1. 4H-SiC, F-on-C substitution next to a Be-on-Si substitution, 4H polytype, charge +1, on the C site with 4 Si at 1.89 Å and the Si site with 4 C at 1.89 to 1.90 Å, atom: C with 1 Be at 1.80 Å and 3 Si at 1.84 to 1.85 Å, 1.8 Å from the defect: HSE06 ΔSCF on r²SCAN geometries (remark: such values missed their lab check) C 1s BE shift referenced to the same crystallographic site in the pristine host -0.48 eV, C 1s BE shift referenced to the mean over C sites in the pristine host -0.51 eV
2. Ir(111) slab with a p(2×2) array of O adatoms in threefold fcc positions (¼ monolayer), C atom (bonded to 3 H and O; one of 4 alike) of intact adsorbed Ti(OMe)4, surface concentration Γ = 0.98 nm⁻²: PBEsol ΔSCF on r²SCAN+rVV10 geometries (remark: not checked against measurements; a bond of the surface opens) core-level C 1s binding-energy shift (relative to C bonded to 3 H and O in gaseous Ti(OMe)4, after adding the adsorbate-free surface's work function) -0.92 eV
3. HfO2(-111) (monoclinic, hydroxylated, 2.3 terminal OH nm⁻² + 2.3 bridging OH nm⁻²), C atom (bonded to 3 H and C; one of 2 alike) of intact adsorbed iPrOH, surface concentration Γ = 0.76 nm⁻²: r²SCAN ΔSCF on r²SCAN+rVV10 geometries (remark: not checked against measurements) C 1s chemical shift with respect to C bonded to 3 H and C in isopropyl alcohol vapor, averaged over 2 atoms -0.45 eV, initial-state part of the C 1s shift (relative to C bonded to 3 H and C in gaseous iPrOH, a mean over 2 such atoms) 0.58 eV, final-state (screening) part of the C 1s shift (relative to C bonded to 3 H and C in gaseous iPrOH, a mean over 2 such atoms) -1.03 eV
4. F-terminated Si(100)-(2×1) (one F per dimer atom), C atom (bonded to 3 H and N; C-N 1.45 Å; one of 3 alike) of intact adsorbed HfCp(NMe2)3, surface concentration Γ = 0.85 nm⁻²: PBEsol ΔSCF on r²SCAN+rVV10 geometries (remark: not checked against measurements; partly dissociated, with a bond stretched by over 18%; at best metastable, as a reacted form is lower) C 1s binding energy shift vs. C bound to 3 H and N in HfCp(NMe2)3 vapor 0.77 eV
5. Si3N4(0001) (β phase, NH2: 6.0 nm⁻², NH: 6.0 nm⁻²), C atom (in a molecule with no bond to the surface; bonded to 3 H and N; one of 8 alike) of intact adsorbed Zr(NMe2)4, surface concentration Γ = 0.67 nm⁻²: HSE06 ΔSCF on r²SCAN+rVV10 geometries (remark: not checked against measurements) core-electron binding-energy shift, C 1s, relative to C bonded to 3 H and N in Zr(NMe2)4 gas, averaged over 8 such sites -1.00 eV
6. bare MgO(100) surface, C atom (in C5HF6O2; bonded to O and 2 C; one of 2 alike) of reacted hexafluoroacetylacetone (enol) (split into C5HF6O2 (on Mg) and H (on O)), surface concentration Γ = 0.71 nm⁻²: r²SCAN ΔSCF on r²SCAN+rVV10 geometries (remark: not checked against measurements; other products may be lower; less sure, as electrons probably drifted into a level that the hole pulls down) core-level C 1s binding-energy shift (relative to C bonded to O and 2 C in gaseous Hhfac, a mean over 2 such atoms) -2.17 eV, final-state (screening) part of the C 1s shift (relative to C bonded to O and 2 C in gaseous Hhfac, a mean over 2 such atoms) -1.31 eV
7. amorphous InGaZnO4 surface with OH at an areal density of 6.9 nm⁻², C atom (in C8H19N2OW; bonded to N and 3 C; one of 2 alike) of the adsorbed product of the step O-W(NtBu)2(NMe2)* + H2O → O-W(NtBu)2(OH)* + HNMe2 (earlier: W(NtBu)2(NMe2)2 binds at O-H and loses NMe2 as HNMe2), surface concentration Γ = 0.86 nm⁻²: HSE06 ΔSCF on r²SCAN+rVV10 geometries (remark: not checked against measurements; one small patch, and a learned potential made the glass; the surface is metastable, as it has a lower form; the product may have lower forms) core-level C 1s binding-energy shift (relative to C bonded to N and 3 C in gaseous W(NtBu)2(NMe2)2) -0.22 eV
8. α-cristobalite SiO2(101) with 4.9 single silanols per nm², C atom (in C4H10AlO3; bonded to 2 H, O and C) of the adsorbed product of the step O-AlEt2* + O3 → O-AlEt(OOOEt)* (earlier: AlEt3 monomer binds at O-H and loses Et as C2H6), coverage 0.61 per nm²: r²SCAN ΔSCF on r²SCAN+rVV10 geometries (remark: not checked against measurements; the product may have lower forms) ΔBE(C 1s) vs. C bonded to 3 H and C in AlEt3(g) 1.03 eV, initial-state C 1s CLS vs. C bonded to 3 H and C in gas-phase AlEt3 1.83 eV, final-state component of the C 1s core-level shift (CLS) vs. C bonded to 3 H and C in gas-phase triethylaluminum -0.80 eV
9. Mo(110) with one threefold-site O atom per two top-layer Mo atoms (2×1 periodicity), C atom (bonded to H and 2 C; one of 5 alike) of intact adsorbed aniline, surface concentration Γ = 0.89 nm⁻²: r²SCAN ΔSCF on r²SCAN+rVV10 geometries (remark: not checked against measurements) core-level C 1s binding-energy shift (relative to C bonded to H and 2 C in gaseous aniline, a mean over 5 such atoms, after adding the adsorbate-free surface's work function) -0.39 eV, initial-state part of the C 1s shift (relative to C bonded to H and 2 C in gaseous aniline, a mean over 5 such atoms, after adding the adsorbate-free surface's work function) 1.48 eV, final-state (screening) part of the C 1s shift (relative to C bonded to H and 2 C in gaseous aniline, a mean over 5 such atoms, after adding the adsorbate-free surface's work function) -1.87 eV
10. clean amorphous Al2O3 surface, C atom (in C2H5S; bonded to 3 H and C) of reacted EtSH (split into C2H5S (on Al) and H (on O)), surface concentration Γ = 0.90 nm⁻²: HSE06 ΔSCF on r²SCAN+rVV10 geometries (remark: not checked against measurements; one small patch, and a learned potential made the glass; other products may be lower) Eb(C 1s) − Eb(1s of C bonded to 3 H and C in gaseous EtSH) -1.13 eV
11. gaseous 1,3-butadiene, C atom (bonded to H and 2 C; one of 2 alike), molecule in vacuo: all-electron r²SCAN ΔSCF on r²SCAN+rVV10 geometries C 1s binding energy shift relative to C bonded to 4 H in gas-phase CH4 -0.03 eV
12. hydroxylated h-La2O3(0001) with 10.0 OH nm⁻², C atom (bonded to H and 2 C, and to La of the surface) of intact adsorbed acetylacetone (enol), surface concentration Γ = 0.83 nm⁻²: r²SCAN ΔSCF on r²SCAN+rVV10 geometries (remark: not checked against measurements; one of several forms of this termination; the surface is metastable, as it has a lower form; at best metastable, as a reacted form is lower; a bond of the surface opens; a little less sure, as it converged slowly) chemical shift ΔEb of the C 1s photoelectron line, taking C attached to H and 2 other C in gaseous acetylacetone as zero -2.80 eV, final-state (screening) part of the C 1s shift (relative to C bonded to H and 2 C in gaseous Hacac) -1.45 eV
13. bare Cu2O(111) surface, C atom (in C2H5Zn; bonded to 2 H, C and Zn) of reacted ZnEt2 (split into C2H5Zn (on Cu and O) and C2H5O (with O from the slab, with no bond to the surface)), surface concentration Γ = 0.81 nm⁻²: HSE06 ΔSCF on r²SCAN+rVV10 geometries (remark: not checked against measurements; another termination may be more stable; the surface is metastable, as it has a lower form; includes a rearrangement of the slab; other products may be lower) ΔEB(C 1s) vs. C bonded to 2 H, C and Zn in the free ZnEt2 molecule -0.12 eV
14. OH-terminated m-ZrO2(-111) (4.5 bridging OH nm⁻²), C atom (bonded to 2 H and 2 C; one of 2 alike) of intact adsorbed BuSH, surface concentration Γ = 0.75 nm⁻²: PBEsol ΔSCF on r²SCAN+rVV10 geometries (remark: not checked against measurements; at best metastable, as a reacted form is lower; a bond of the surface opens) core-level C 1s binding-energy shift (relative to C bonded to 2 H and 2 C in gaseous BuSH, the lower in binding energy of 2 such) -1.10 eV
15. SiO2 on the polar faces of 4H-SiC (model 4), C atom (bonded to 1 O at 1.40 Å and 3 C at 1.63 to 1.67 Å; bonded to the added O; 0.9 Å into the 4H-SiC from the interface at the Si face (0001) of 4H-SiC) at a regular C-C bond with added O (charge 0; 0.5 Å into the 4H-SiC from the interface at the Si face (0001) of 4H-SiC) in a stack: r²SCAN ΔSCF on HSE06 geometries (remark: atoms' shifts narrowly missed their lab check; one small model of the interface; a bond of the stack has broken; the named bond stays whole, and another breaks) shift in the carbon 1s core-electron binding energy from its mean inside the pristine 4H-SiC 4.24 eV
16. pristine platinum (111) substrate, C atom (in C9H15Pt; bonded to 3 H and Pt; 5.8 Å above the adsorbate-free surface's top heavy atom; one of 2 alike) of the adsorbed product of the step Pt(MeCp)Me3 → C9H15Pt* + H* (Pt(MeCp)Me3 dissociates at a C-H bond of the ring's methyl), surface concentration Γ = 0.94 nm⁻²: RPBE ΔSCF on r²SCAN+rVV10 geometries (remark: not checked against measurements; the program warned about the relaxation's electronic state; the product may have lower forms; a charge-transfer final state, so the main line may lie higher) C 1s XPS chemical shift vs. C bonded to 3 H and Pt in gas-phase (MeCp)PtMe3 (adsorbate-free surface work function added) 0.19 eV
17. hydroxylated (0001) slab of wurtzite ZnO (bridging OH: 5.6 nm⁻²), C atom (bonded to 3 H and C) of intact adsorbed EtSH, surface concentration Γ = 0.92 nm⁻²: PBEsol ΔSCF on r²SCAN+rVV10 geometries (remark: not checked against measurements; the slab has an unscreened polarization field; at best metastable, as a reacted form is lower; a bond of the surface opens) Eb(C 1s) − Eb(1s of C bonded to 3 H and C in gaseous EtSH) -2.06 eV
18. pristine tungsten (110) substrate, C atom (in C2H5; bonded to 3 H and C, and to W of the surface; one of 2 alike) of the adsorbed product of the step ZnEt* → Zn* + Et* (earlier: ZnEt2 dissociates at its bond to Et), surface concentration Γ = 0.88 nm⁻²: r²SCAN ΔSCF on r²SCAN+rVV10 geometries (remark: not checked against measurements; the product may have lower forms) C 1s core-level shift vs. C bonded to 3 H and C in gaseous DEZ (adsorbate-free surface work function added) -0.33 eV, initial-state part of the C 1s shift (relative to C bonded to 3 H and C in gaseous ZnEt2, after adding the adsorbate-free surface's work function) 2.56 eV, final-state (screening) part of the C 1s shift (relative to C bonded to 3 H and C in gaseous ZnEt2, after adding the adsorbate-free surface's work function) -2.89 eV
19. bare (010)-oriented β-Ga2O3 surface, C atom (bonded to H, O and 2 C) of intact adsorbed iPrOH, surface concentration Γ = 0.73 nm⁻²: PBEsol ΔSCF on r²SCAN+rVV10 geometries (remark: not checked against measurements; the surface is metastable, as it has a lower form) C 1s ΔBE relative to C bonded to H, O and 2 C in gaseous isopropyl alcohol 0.32 eV
20. hydroxylated anatase TiO2(001), with 4.7 terminal OH per nm², C atom (bonded to 2 H and 2 C; one of 2 alike) of intact adsorbed BuOH, coverage 0.78 per nm²: PBEsol ΔSCF on r²SCAN+rVV10 geometries (remark: not checked against measurements; the real surface's full reconstruction is left out) core-level C 1s binding-energy shift (relative to C bonded to 2 H and 2 C in gaseous BuOH, a mean over 2 such atoms) -0.19 eV
21. pristine copper (111) substrate, C atom (bonded to 3 H and C; one of 3 alike) of intact adsorbed tBuOH, surface concentration Γ = 1.14 nm⁻²: r²SCAN ΔSCF on r²SCAN+rVV10 geometries (remark: not checked against measurements; the hole is probably overscreened in this small cell) core-level C 1s binding-energy shift (relative to C bonded to 3 H and C in gaseous tBuOH, after adding the adsorbate-free surface's work function) -0.74 eV, final-state (screening) part of the C 1s shift (relative to C bonded to 3 H and C in gaseous tBuOH, after adding the adsorbate-free surface's work function) -1.96 eV
22. H-terminated Ge(100)-(2×1) (one H per dimer atom), C atom (in C6H14N; bonded to 3 H and C; one of 4 alike) of the adsorbed product of the step Ge-H* + SiH3(NiPr2) → Ge-NiPr2* + SiH4, surface concentration Γ = 0.78 nm⁻²: PBEsol ΔSCF on r²SCAN+rVV10 geometries (remark: not checked against measurements; the product may have lower forms) C 1s core-level shift with respect to C bound to 3 H and another C in gaseous SiH3(NiPr2) -1.28 eV
23. bare In0.5Ga0.5As(110) surface, C atom (bonded to 3 F and C; one of 2 alike) of intact adsorbed hexafluoroacetylacetone (enol), surface concentration Γ = 0.69 nm⁻²: r²SCAN ΔSCF on r²SCAN+rVV10 geometries (remark: not checked against measurements; the alloy is an ordered stand-in; less sure, as electrons probably drifted into a level that the hole pulls down) C 1s BE shift relative to the free Hhfac molecule (C bonded to 3 F and C), 2-atom average -2.26 eV, final-state (screening) part of the C 1s shift (relative to C bonded to 3 F and C in gaseous Hhfac, a mean over 2 such atoms) -1.69 eV
24. Ru(0001) surface with a 1/4 ML p(2×2) oxygen adlayer in hcp hollow sites, C atom (bonded to 2 H, N and C; C-N 1.46 Å, C-C 1.53 Å; one of 3 alike) of intact adsorbed Hf(NEtMe)4, surface concentration Γ = 0.57 nm⁻²: PBEsol ΔSCF on r²SCAN+rVV10 geometries (remark: not checked against measurements; the hole is probably overscreened in this small cell; a charge-transfer final state, so the main line may lie higher) core-level C 1s binding-energy shift (relative to C bonded to 2 H, N and C in gaseous Hf(NEtMe)4, after adding the adsorbate-free surface's work function) 0.53 eV